Simulation summary

DFT-HSE06 run on NdNi2Ge2 (space group I4/mmm) finished: magnetic moment = 1.01 Bohr magnetons per atom
DFT-r2SCAN run on Ga5SbAs2Se3 (space group No. 25) finished: hole effective mass mh* harmonically averaged over directions = 0.196 m0, isotropic shear modulus μ (Hill approximation) = 27.65 GPa, VRH-averaged elastic modulus E = 69.47 GPa, ΔE_mix vs. Pmm2 Ga5As3Se3 and Pmm2 Ga5Sb3Se3 = 10.70 meV atom⁻¹, Poisson's ratio (Voigt–Reuss–Hill average) = 0.256, aggregate compressional wave velocity VP = 4.055 km/s
DFT-PBEsol run on HfZr5FeAs2 (space group Amm2) finished: aggregate compressional wave velocity VP = 5.203 km/s, aggregate shear-wave velocity VS = 2.828 km/s, Debye temperature (elastic) = 354.3 K
DFT-HSE06 run on TiMoPd (space group P4/nmm) finished: mean density of states in a window of roughly ±0.4 eV centred on EF = 0.498 states/eV per atom
DFT-PBEsol run on BaMgBi2 (space group No. 129) finished: frequency of the lowest Γ-point optical mode (negative values denote imaginary frequencies) = -80.83 cm⁻¹
LAK run on ordered Li4OBr0.5Cl1.5 (space group No. 38) finished: me* = 0.58 m0
DFT-PBEsol run on Mg4Pd5Sn6 (space group Cm) finished: mean density of states in a window of roughly ±0.4 eV centred on EF = 0.395 states/eV per atom
DFT (LDA) run on Co8Ge (space group No. 139), neutral C in an interstitial position, supercell size: 27 atoms finished: mean density of states in a window of roughly ±0.4 eV centred on EF = 1.211 states/eV per atom, spin polarization near the Fermi level = -41.79 %, total spin moment per cell = 30.05 μB, largest local magnetic moment (spin contribution) = 1.431 μB
DFT-HSE06 run on willemite-II Si3N4 finished: calculated largest gap near EF = 5.581 eV, calculated E_LUMO − E_HOMO = 5.581 eV [experimental value: Si3N4 (amorphous): band gap 5.0 eV (stoichiometric)]
HSE06@PBE run on ordered SnS1.5Se0.5 (space group No. 8), 2D sheet, 1 layer thick finished: calculated min. direct gap = 1.950 eV
PET-OMat-S (machine-learned potential) run on Y2HfIr3 (space group No. 123), neutral Hf on the Y site, 24-atom supercell, referenced to the pure elements finished: defect formation energy = -0.04 eV
DFT-HSE06 run on Hf4GaGeC2 (space group No. 187), substitutional Cl impurity at the C site, substitution level 1/8 finished: ΔE_sub = 2.78 eV